Simulation summary

r²SCAN+rVV10 gives monoclinic Sn4F4I3Br [Cm] a hole effective mass mh* harmonically averaged over directions of 0.998 mₑ.